Calculated properties

anatase (titanium(IV) oxide), point defect Mn_Ti; DFT-HSE06 (remark: this method missed its lab check on levels); full width at half maximum of the emission band at room temperature for hole capture at charge -1: 0.74 eV
2H-WS2 (space group P63/mmc), interstitial P; DFT-HSE06 (remark: a lower state may be missing; this method missed its lab check on levels); emission linewidth at room temperature for electron capture by the 0 charge state: 0.16 eV
triclinic hafnium zirconate (space group P-1), point defect Br_O, ordered alloy, 2i site coordinated by 1 Hf, 2 Zr and 1 O, mean distance 2.20 Å; DFT-HSE06 (remark: this method missed its lab check on levels); full width at half maximum of the emission band at room temperature for hole capture at charge 0: 0.58 eV
4H-carborundum (space group P6_3mc), point defect Sn_C, site 2b, first coordination shell 4 × Si, average site–Si distance 1.88 Å; DFT-HSE06; emission linewidth at room temperature for electron capture by the +1 charge state: 0.44 eV
zinc monoselenide, point defect Mo_i; DD-RSH-CAM (remark: a lower state may be missing; this method missed its lab check on levels); full width at half maximum of the emission band at room temperature for hole capture at charge +1: 0.30 eV
monoclinic diarsenic triselenide (space group P2_1/c), point defect B_i; DFT-HSE06 (remark: a lower state may be missing; this method missed its lab check on levels); full width at half maximum of the emission band at room temperature for hole capture at charge 0: 0.39 eV
C-type scandium sesquioxide, point defect Cr_Sc, 8a site, CN = 6 (O), d_avg = 2.12 Å; DD-RSH-CAM (remark: this method missed its lab check on levels); full width at half maximum of the emission band at room temperature for hole capture at charge -1: 0.84 eV
wurtzite AlN (space group P63mc), K on Al's site; DFT-HSE06; emission linewidth at room temperature for electron capture by the -1 charge state: 0.64 eV